{"formula": "short-circuited Pt(111)/wurtzite Al₀.₆₇Sc₀.₃₃N(0001)/Pt(111) capacitor", "case": "8 cation planes thick, ordered alloy with zigzag chains of the rarer cation, fcc Pt strained to fit the film, abrupt single-domain model, with Sc in place of all the outermost cations at its top interface, polarized away from the top interface, planes counted from the interface that the polarization points away from", "xc": "r2SCAN+rVV10", "remark": "not checked against measurements", "plane-resolved DOS at E = EF in cation plane no. 1 [per eV per cation]": 0.040, "plane-resolved DOS at E = EF in cation plane no. 2 [per eV per cation]": 0.0026, "plane-resolved DOS at E = EF in cation plane no. 3 [per eV per cation]": 0.00032, "plane-resolved DOS at E = EF in cation plane no. 4 [per eV per cation]": 0.00010, "plane-resolved DOS at E = EF in cation plane no. 5 [per eV per cation]": 0.00037, "plane-resolved DOS at E = EF in cation plane no. 6 [per eV per cation]": 0.00082}